Calculated properties

solid Mo(iPr-guan)(C3H7N)Cl3 (C3H7N has SMILES CC(C)[N-2]), molecular crystal, P-1, Z = 2 per primitive cell, hypothetical packing taken from the W analogue, ordered model of a disordered structure by rev-vdW-DF2 → volumetric mass density 1.518 g/cm3
amorphous-phase Rh$_{65}$C$_{35}$, melt-and-quench method by GGA-PBEsol (remark: some light atoms bonded to each other; a learned potential made the glass) → gravimetric density 9.96 g/cm3
wurtzite Al0.75Sc0.25N with Ca on 4.17% of the cation sites and O on 4.17% of the anion sites, stress-free, one quasi-random Al34Sc12Ca2N46O2 cell by r2SCAN+rVV10 → mass per unit volume 3.349 g/cm3, effective polar phonon frequency (⊥ c) 610 cm-1, effective polar-mode frequency along the c-axis 492 cm-1
wurtzite ZnO with Li on 4.17% of the cation sites and B on 4.17% of the cation sites, stress-free, one quasi-random Zn44Li2B2O48 cell by r2SCAN+rVV10 → mass per unit volume 5.628 g/cm3, effective polar phonon frequency (⊥ c) 406 cm-1, effective polar-mode frequency along the c-axis 393 cm-1
ZrO$_2$:Si (6.25 cat%) in the monoclinic P21/c phase, lattice-matched to the polar phase's (111) plane under -2% biaxial strain, own minimum-energy orientation, cation disorder from a single Zr$_{30}$Si$_2$O$_{64}$ SQS by r2SCAN+rVV10 (remark: the monoclinic phase is strongly distorted) → mass per unit volume 5.690 g/cm3, effective polar vibrational mode frequency 322 cm-1
solid Ga2(NHtBu)2H4, molecular crystal, space group Pccn, 4 formula units per primitive cell by rev-vdW-DF2 → volumetric mass density 1.425 g/cm3, minimum lattice parameter, min(a, b, c) 7.908 Å, second-smallest lattice parameter, median(a, b, c) 10.002 Å, maximum cell length 16.957 Å
solid Cu4(hmds)4, molecular crystal, SG P2/c, 2 f.u./primitive cell by rev-vdW-DF2 → volumetric mass density 1.379 g/cm3, lattice constant along the unique axis 13.243 Å
lutetium-doped Hf$_{0.5}$Zr$_{0.5}$O$_2$ in the polar Pca2_1 phase, Lu on 6.25% of cation sites with compensating V_O on 1.56% of O sites, unstressed, disorder represented by a single Hf$_{15}$Zr$_{15}$Lu$_2$O$_{63}$ quasirandom cell by r2SCAN+rVV10 → mass per unit volume 8.309 g/cm3, effective polar vibrational mode frequency 306 cm-1
monoclinic (P21/c) ZrO2 with Y on 6.25% of the cation sites and Nb on 6.25% of the cation sites, clamped to the polar phase's (001) plane at +2% biaxial strain, in its own lowest orientation, one quasi-random Zr28Y2Nb2O64 cell by r2SCAN+rVV10 → mass per unit volume 5.778 g/cm3, effective polar vibrational mode frequency 342 cm-1
tetragonal P42/nmc phase of ZrO$_2$ with Al on 6.25% of the cation sublattice, 1.56% of O sites vacant for charge compensation and a further 1.56% vacant without compensation, unstressed, disorder represented by a single Zr$_{30}$Al$_2$O$_{62}$ quasirandom cell by r2SCAN+rVV10 → mass per unit volume 5.924 g/cm3, effective polar vibrational mode frequency 229 cm-1
cobalt silicide CoSi$_2$ [Fm-3m], randomly placed P atoms on Si sites, Si-site fraction 4%, overall site fraction 2.9/100 by GGA-PBEsol → mass per unit volume 5.12 g/cm3, ΔV/V$_0$ vs. the defect-free crystal with equal site count (uncertainty ≥ 0.5 percentage points) -0.4 %
amorphous Si$_{40}$O$_{70}$ cell representing SiOₓ at x = 1.75, from 5 simulation cells, each containing 110 atoms by r2SCAN+rVV10 (remark: the glass is a bond-switching model) → density 2.25 g/cm³
wurtzite AlN containing 50 at.% indium relative to total cations, unstressed, disorder represented by a single Al$_{24}$In$_{24}$N$_{48}$ quasirandom cell by r2SCAN+rVV10 → mass per unit volume 5.548 g/cm3, effective polar phonon frequency (⊥ c) 549 cm-1, effective polar-mode frequency along the c-axis 514 cm-1
nickel silicide NiSi [Pnma], randomly placed Si atoms on Ni sites, Ni-site fraction 6%, overall site fraction 3.1/100 by GGA-PBEsol (remark: a cell changed shape, which a film might not allow) → mass per unit volume 5.86 g/cm3, ΔV/V$_0$ vs. the defect-free crystal with equal site count (uncertainty ≥ 0.5 percentage points) 1.6 %
solid Cu(C4H2Cl6N3)2 (C4H2Cl6N3 has SMILES N=C(N=C([NH-])C(Cl)(Cl)Cl)C(Cl)(Cl)Cl), P-1 molecular crystal with 1 formula unit in the primitive unit cell by rev-vdW-DF2 → volumetric mass density 2.074 g/cm3, lowest optical phonon frequency at q = 0 22 cm-1
tetragonal (P42/nmc) HfO2 with uncompensated vacancies on 1.56% of the O sites, clamped to the polar phase's (111) plane at +2% biaxial strain, in its own lowest orientation, Hf32O63 cell by r2SCAN+rVV10 (remark: the tetragonal cell is distorted, and is tetragonal only on average) → mass per unit volume 10.428 g/cm3, effective polar vibrational mode frequency 234 cm-1